First-principles data

| Crystal | Symmetry | System | Theory | Remark | Result |
|---|---|---|---|---|---|
| isolated neutral I–Ba atom pair | - | lowest electronic state found, relative to the separate atoms | scalar-relativistic ωB97M-V | not checked against measurements | interaction energy (0.35 Å apart) 10475.3 eV; interaction energy (0.4 Å apart) 7281.5 eV; interaction energy (0.45 Å apart) 5214.9 eV; interaction energy (0.5 Å apart) 3812.4 eV; interaction energy (0.6 Å apart) 2098.3 eV; interaction energy (0.7 Å apart) 1273.2 eV |
| Ir(NH$_2$) + NH$_2$ dissociation channel of the isolated Ir(NH$_2$)$_2$ molecule | - | - | CCSD(T)//ωB97X-D3(BJ) | not checked against measurements | bond dissociation energy at 0 K 3.72 eV |
| cubic nickel monoaluminide | #221 | surface step with line direction [1-10] on the (110) plane, unreconstructed, one layer high | RPBE on rescaled PBEsol geometries | not checked against measurements; not resolved from the numerical error | step-step repulsion coefficient A (in an energy per length of A/w² for terraces of width w) 339 meV Å |
| Ti(OMe)4 adsorbed on Si(100)-(2×1), with one H on each dimer atom | - | coverage 0.85 per nm², intact | RPBE-D3//r²SCAN+rVV10 | not checked against measurements; counts from the monomer, though the vapour can be largely dimers | adsorption energy (negative if bound) -0.53 eV |
| tetragonal (P42/nmc) ZrO$_2$ co-doped with La on 3.12% and Gd on 3.12% of the cation sites, with compensating vacancies on 1.56% of the O sites | - | stress-free, one quasi-random Zr30LaGdO63 cell | DFT-r2SCAN | the same calculation in r2SCAN+rVV10 missed its lab check | mean static permittivity (at fixed strain) 54.0; lowest principal static permittivity (at fixed strain) 21.0; middle principal static permittivity (at fixed strain) 62.0; highest principal static permittivity (at fixed strain) 79.0 |
| SiGe (F-43m) with Sn on 3.12% of the Ge sites (7.3×10²⁰ cm⁻³) | - | ordered alloy, periodic array of neutral dopants, at the undoped r2SCAN lattice, no spin-orbit coupling | DFT-r2SCAN | not checked against measurements | number of free carriers per dopant in the host's bands 0.00 |
| the gas-phase reaction Zr(OMe)4 + HF → ZrF(OMe)3 + MeOH | - | - | CCSD(T)//PBE0-D3(BJ) | not checked against measurements; the reactants first form a complex; the barrier from the reactants' complex may be much higher | activation enthalpy at 298 K (one step, from separated reactants) -39.7 kJ/mol |
| magnesia | - | $\mathrm{In_{Mg}}$ center, charge +1, no free-carrier scattering, 1e20 defects/cm³ | HSE06 (partly with r²SCAN force constants) + T-matrix and Boltzmann transport | the same calculation in r2SCAN missed its lab check on dopants that give free carriers; the defect's scattering is probably a little low | reduction of the lattice thermal conductivity at 300 K 25 %; added thermal resistivity at 300 K 6.1 m K/kW |
| α-quartz SiO2 | P3221 | As on Si's site next to a vacancy of Si, charge 0, spin 1/2, about C1 symmetry, nucleus: Si with 4 O at 1.60 to 1.69 Å, 2.44 Å from the atom with the most spin | DFT-HSE06 | - | net spin on the atom (in its Voronoi cell) 0.005 electrons; net s spin on the atom (in its PAW sphere) -0.001 electrons; net d spin on the atom (in its PAW sphere) 0.003 electrons |
| amorphous Ga-Zn mixed oxide with a molar Ga-to-Zn ratio of 2:1 | - | O atom (bonded to 2 Ga and 1 Zn; 3.17 Å from the defect) at an O vacancy (charge 0; the missing O was bonded to 2 Ga and 2 Zn; nearest metals Ga at 1.4 Å, Ga at 1.6 Å, Zn at 2.1 Å, Zn at 2.6 Å and Ga at 3.4 Å) | HSE06 on r²SCAN geometries | such values missed their lab check; a learned potential made the glass | quadrupole coupling C_Q of ¹⁷O 5.40 MHz |
| amorphous Al$_2$O$_3$ with 7.2 OH/nm² | - | bis(ethylcyclopentadienyl)ruthenium adsorbed on a full inhibitor layer of butylphosphonic acid (bound by BuPO3H2 + OH* → PC4H10O3* + H2O; 5.4 per nm²), less one molecule per cell,, 1.11 nm² cell, gas at 10 Pa | transition-state theory on HSE06-D3(BJ)//r²SCAN+rVV10 | not checked against measurements; one patch of a glass that a learned potential made; the reference layer relaxed to a lower form; the slab has a lower form; with estimated vibrations | log10 of the equilibrium fractional coverage by the intact molecule, ignoring reactions (250 °C) -7.4 |
| amorphous In-Ga-Zn oxide (In:Ga:Zn = 1:1:2) | - | O atom (bonded to 3 In and 1 Zn; 1.96 Å from the defect) at an O vacancy (charge +2; the missing O was bonded to 3 In and 1 Zn; nearest metals In at 2.1 Å, In at 2.2 Å, Zn at 2.4 Å, In at 2.8 Å and Zn at 3.5 Å) | HSE06 on r²SCAN geometries | such values missed their lab check; a learned potential made the glass; includes a lasting rearrangement of the glass | quadrupole coupling C_Q of ¹⁷O -3.82 MHz |
| cubic germanium | #227 | Zr substituting for Ge at the (111) coherent twin boundary, charge 0 | r²SCAN (VASP) | not checked against measurements; a lower structure may be missing | segregation energy (on the site nearest the fault plane, negative if bound) -0.094 eV; segregation energy (on the lowest site near the fault, negative if bound) -0.461 eV; change in the fault energy per 1% of sites (estimated for a dilute random solution) -12.9 mJ/m² |
| vacant O site near the interface of SiO$_2$ on Si$_3$N$_4$ | - | 2.6 Å into the amorphous SiO2 from interface 2, at a site bonded to 2 Si | DFT-r2SCAN | one site in one model; a metastable level in HSE06; not converged with the cell's size; the same calculation in HSE06 missed its lab check | transition level above valence band of amorphous Si3N4 (+2/+1) 0.50 eV |
| the gas-phase dissociation BCl2(OH2) → BCl(OH2) + Cl | - | - | B2GP-PLYP-D3(BJ)//ωB97X-D3(BJ) | not checked against measurements; a ligand is only loosely held, with no true bond | bond dissociation energy at 0 K 3.68 eV |
| bare C54-TiSi2(001) | - | reaction [C4H12NSi]* + Hf(NMe2)4 → NMe2* + [C4H12NSi]Hf(NMe2)3* (Hf(NMe2)4 = tetrakis(dimethylamido)hafnium) at a full inhibitor layer of bis(dimethylamino)dimethylsilane (bound by SiMe2(NMe2)2 → SiC4H12N* + C2H6N*; 1.3 per nm²), 1.57 nm² cell, gas at 10 Pa | transition-state theory on optB88-vdW//r²SCAN+rVV10 | not checked against measurements; from a constrained structure, not a true saddle; other bonds change too; the slab has a lower form; with estimated vibrations | log10 of the rate constant of the reaction from the adsorbed state in s⁻¹ (250 °C) -26.9 |